Simulation summary

* anatase TiO₂ supercell of 16 formula units containing 4 P substituted for Ti and 1 Ti vacancy, most stable of the configurations tested, unstressed: HSE06 on r²SCAN+rVV10 geometries (remark: the same calculation in r2SCAN+rVV10 missed its lab check; the rutile cell can't hold a distortion that may lower it; these methods wrongly put other TiO2 phases below rutile) total-energy difference (this phase minus rutile) -48.0 meV per formula unit
* 16-formula-unit cell of α-PbO₂-phase TiO₂ containing 1 La and 1 V in place of Ti atoms, most stable of the configurations tested, unstressed: DFT (LDA) (remark: the same calculation in r2SCAN+rVV10 missed its lab check; the rutile cell is partly reconstructed; the rutile cell can't hold a distortion that may lower it; the α-PbO2-type cell is partly reconstructed; these methods wrongly put other TiO2 phases below rutile; the α-PbO2-type cell's phonons weren't tested) total-energy difference (this phase minus rutile) -52.6 meV per formula unit